DFT results

| Crystal | Space group | Theory | Remark | ΔH_f [eV atom⁻¹] |
|---|---|---|---|---|
| Pb2Zn2SeSTe2 | Pm | HSE06 | - | -0.55 |
| Ti2AlC MAX phase | P63/mmc | HSE06 | doubtful: it includes the strain energy of another functional's geometry | -0.85 |
| AlWCN | #156 | PBEsol | - | -0.25 |
| V₂B | #140 | LDA | - | -0.61 |